Ba4Au2SbP in P2/m, #10
functional: DFT-PBEsol
transverse elastic wave velocity in the polycrystal: 1.275 km/s
elastic-constant Debye temperature T_D: 127.8 K

CoCuAg in I4mm, #107, P = 8 GPa
functional: r²SCAN+rVV10
magnetization M: 0.59 Bohr magnetons per atom

aluminium selenide in Pna21, #33, uniaxial strain ∥ [100]: +1.6%
functional: DFT (r2SCAN)
remark: doubtful
m_e*: 0.17 m_0

Zr3Ni4Ge4 in Immm
functional: SevenNet-l3i5 (machine-learned potential)
bulk elastic modulus: 157 GPa

RuCo5Cu2 in P-6m2, #187, sheared by +3.38% between the [11-20] and [0001] axes
functional: DFT (r2SCAN)
magnetization M: 1.18 Bohr magnetons per atom

Ba5Sb2OSe in P4/mmm
functional: MACE-MPA-0 (machine-learned potential)
E_form: -1.60 eV atom⁻¹

TaMn4Al3 in P4/mmm
functional: WC
magnetization M: 0.71 Bohr magnetons per atom

VRuCoAg in Pmmm, #47
functional: PET-OMat-S (machine-learned potential)
arithmetic mean of the Voigt and Reuss shear moduli: 96.66 GPa
E_Hill: 246.4 GPa
Poisson's ratio (Voigt–Reuss–Hill average): 0.274
isotropic aggregate V_P: 5.653 km/s
transverse elastic wave velocity in the polycrystal: 3.152 km/s
elastic-constant Debye temperature T_D: 437.7 K

PtAgCuAl5 in P3m1, #156
functional: M06-SX
calculated band gap: 0.00 eV

Y2Pt3PdZn2 in P3m1, #156
functional: PET-OMAD-S (machine-learned potential)
arithmetic mean of the Voigt and Reuss shear moduli: 42.78 GPa
E_Hill: 115.1 GPa
elastic constant C11: 189.5 GPa
elastic constant C12: 108.2 GPa
elastic constant C13: 85.28 GPa
elastic constant C33: 184.8 GPa

USbS in P4/nmm, #129
functional: LDA (VWN)
DOS within ~0.2 eV of E_F: 1.963 states/eV per atom
spin polarisation in the vicinity of the Fermi level: 81.12 %
largest single-site spin moment (m_max): 2.162 μ_B

Ga2Al3O8 in C2/m, #12, [100] axis strained by -1.5%, remaining dimensions unchanged
functional: DFT-PBEsol
calculated band gap: 0.00 eV

Co5Al6 in Immm, #71
functional: DFT (r2SCAN)
volume: 12.1 A^3/atom

Mn2NiIn3 in P4/mmm
functional: DFT-PBEsol
magnetization M: 0.99 Bohr magnetons per atom

YOBr in R-3m
functional: MS-B86bl
direction-averaged hole mass m_h (harmonic mean): 3.031 m_0

Ta5Mn4Rh in P4/mmm
functional: DFT-PBEsol
elastic constant C44: 80.75 GPa
Poisson's ratio (Voigt–Reuss–Hill average): 0.338
isotropic aggregate V_P: 5.150 km/s
transverse elastic wave velocity in the polycrystal: 2.546 km/s
elastic-constant Debye temperature T_D: 351.1 K

Nb2BiN6 in C2/m, #12
functional: MACE-MPA-0 (machine-learned potential)
remark: doubtful: it relaxed to a cell whose proportions differ from the given one's by over 8%
min. optical phonon freq. at Γ (imag. as negative): 49.67 1/cm

beta-molybdenum disilicide in P6222, #180, uniaxial strain ∥ [0001]: -1.5%
functional: SOGGA11
remark: doubtful: the gap is so narrow that the bands may be crossed or inverted
calculated minimum direct band gap: 0.422 eV

YGaCl6 in R-3, on the lattice of BiGaCl6
functional: hybrid DFT (HSE06)
bulk elastic modulus: 20 GPa

Zr3NbAl2N2 in P3m1, #156
functional: PET-MAD-S 1.6 (machine-learned potential)
E_form: -1.10 eV atom⁻¹

ZrRuCoGe in P42/mmc, #131
functional: MACE-MPA-0 (machine-learned potential)
energy relative to the ordered F-43m structure: 0.768 meV per atom

Ni2CuAl6 in Immm, #71
functional: DFT-PBEsol
remark: without LO-TO splitting
highest optical phonon frequency at Γ: 335 1/cm

LiY2RuO6 in P21/c, #14, keeping the LiLa2RuO6 lattice
functional: DFT (r2SCAN)
mean NN distance: 2.058 Å
average distance from the Y site to its 8 nearest neighbors: 2.489 Å

Pb2TiO4 in I4/mmm, #139, P = 12 GPa
functional: TPSS
volume: 13.0 A^3/atom

CsUO3Br in P21/m
functional: r²SCAN+D4
calculated band gap: 2.13 eV

Cs5LiSbAs in R3m, #160
functional: DFT (r2SCAN)
calculated minimum direct band gap: 1.589 eV

NbIr2 in Fd-3m, #227
functional: DFT (LDA)
E_form: -0.20 eV atom⁻¹

double perovskite Cs2AgAuCl6 in I4/mmm, #139
functional: rSCAN
direction-averaged hole mass m_h (harmonic mean): 0.373 m_0

MgSc2Te4 in Ama2, #40
functional: DFT-PBEsol
min. optical phonon freq. at Γ (imag. as negative): 17.55 1/cm

VW in Pm-3m
functional: DFT-PBEsol
isotropic aggregate V_P: 5.130 km/s
transverse elastic wave velocity in the polycrystal: 2.291 km/s
elastic-constant Debye temperature T_D: 317.9 K

ScAgSe2 in P-3m1, #164
functional: mBEEF
direction-averaged hole mass m_h (harmonic mean): 0.331 m_0

SnGe11 in C222, -1% biaxial strain in the (010) plane
functional: hybrid DFT (HSE06)
calculated minimum direct band gap: 0.496 eV